Computed values

With r²SCAN on HSE06 geometries, we obtain for the Mn$_{Ga}$–S$_{N}$ complex in gallium(III) nitride (charge +1, spin 2, about Cs symmetry, nucleus: Ga with 4 N at 1.93 to 1.96 Å, 2.95 Å from the atom with the most spin) (remark: the isotropic part lacks core polarization; in a test radical the isotropic part was over 25% off the all-electron value) an A$_{iso}$(⁶⁹Ga) of 15.6 MHz and a ⁶⁹Ga anisotropic hyperfine parameter b (A∥ = a + 2b) of 0.97 MHz.